Calculated properties

According to r2SCAN+rVV10, PtSe2 (space group P63mc) has a net magnetic moment μ of 0.0 μB per atom. At the r2SCAN+rVV10 level, NaSH (space group No. 36) shows a net magnetic moment μ of 0.0 μB per atom. At the r2SCAN+rVV10 level, tantalum molybdenum selenide (TaMoSe4) (space group No. 160) shows a net magnetic moment μ of 0.1 μB per atom. At the r2SCAN+rVV10 level, NH2F7 (space group Cmm2) shows a net magnetic moment μ of 0.0 μB per atom. According to r²SCAN, magnesium mercury tin sulfide (MgHgSn2S4) (space group No. 121) has a net magnetic moment μ of 0.0 μB per atom. At the r²SCAN level, calcium scandium titanium oxide (Ca3Sc2Ti3O12) (space group No. 146) shows a net magnetic moment μ of 0.0 μB per atom. According to r²SCAN, rock-salt LaS has a net magnetic moment μ of 0.0 μB per atom. At the r²SCAN level, YNb4TcRu4 intermetallic (space group No. 123) (remark: the magnetic order is undecided) shows a net magnetic moment μ of 0.1 μB per atom. According to r2SCAN+rVV10, Cd2AsCl2 (space group No. 12) has a net magnetic moment μ of 0.0 μB per atom. According to r²SCAN, Li4BaCaPt4 intermetallic (space group No. 123) has a net magnetic moment μ of 0.0 μB per atom. At the r²SCAN level, SrPd3Ga2 intermetallic (space group No. 191) shows a net magnetic moment μ of 0.0 μB per atom. According to r2SCAN+rVV10, ZnIBr (space group No. 24) has a net magnetic moment μ of 0.0 μB per atom.